First-principles data

With HSE, we obtain for La2MgO2Se2 [P-4m2] a computed Eg (direct) of 3.65 eV and a computed E_gap with SO coupling of 3.56 eV.